Task: estimate the DFT-LDA result for monoclinic CaRu2SO5 [Cm] (remark: doubtful: it includes the strain energy of another functional's geometry).
Answer: energy of mixing from CaRu2O6 and CaRu2S6 in the P-31m structure 68.25 meV/atom